Ge2SeTe (Pmc21), sheet, 2 layers by r2SCAN+rVV10 (remark: doubtful: the cells may differ in a second way, such as a distortion that only some of them made, so their differences needn't come from the stated change) => energy of cleavage 0.52 J m-2
ZrSnBr₆ (C2/m), two-dimensional (2D) nanosheet, 2 layers by HSE06+D3 => energy of cleavage 0.14 J m-2
GaInSTe (R3m), two-dimensional (2D) nanosheet, 3 layers by rVV10 => energy of cleavage 0.38 J m-2
SbP (R3m), two-dimensional (2D) nanosheet, 3 layers by PBEsol+D3(BJ) => energy of cleavage 1.45 J m-2
WNbTe₄ (Cm), two-dimensional (2D) nanosheet, 1 layer by r2SCAN+rVV10 => energy of cleavage 0.40 J m-2
Hf4SnSe9Te (Cm), sheet, 1 layer by HSE06+D3 => energy of cleavage 0.23 J m-2
CdSbO₂F (P2₁/m), two-dimensional (2D) nanosheet, 2 layers by r2SCAN+D4 => energy of cleavage 1.20 J m-2
MoNb₂Se₆ (C2/m), two-dimensional (2D) nanosheet, 2 layers by r2SCAN+D3(BJ) => energy of cleavage 0.47 J m-2
PdSnSe4 (C2/m), sheet, 4 layers by rVV10 => energy of cleavage 0.53 J m-2
WMoS4 (Cmm2), sheet, 1 layer by rVV10 => energy of cleavage 0.43 J m-2
HfSSe (C2/m), two-dimensional (2D) nanosheet, 1 layer by PET-MAD-S 1.6+D3(BJ) (machine-learned potential) => energy of cleavage 0.34 J m-2
MnGeS₄ (C2/m), two-dimensional (2D) nanosheet, 1 layer by LDA => energy of cleavage 0.32 J m-2